Computed values

## C7H16F3NO3S in P-1, at 2 GPa
HSE06+D3 results
computed bandgap energy: 8.27 eV

## Cd2Ba2As2O in I4/mmm, #139
r²SCAN results
atomic volume: 25.9 Å^3/atom

## Ni4NbHf2Ge4 in Immm, #71
MACE-MPA-0 (machine-learned potential) results
heat of formation: -0.59 eV atom⁻¹

## Pt2TaSe3Te3 in Cm, #8, pressurized to 8 GPa
HSE06+D3(BJ) results
atomic volume: 20.4 Å^3/atom